| crystal | space group | functional | cell volume per atom [Å³ per atom] |
|---|---|---|---|
| AgRh5S8 | F-43m | DFT-r2SCAN | 18 |
| YIr2CuB | P4/mmm | DFT-r2SCAN | 15 |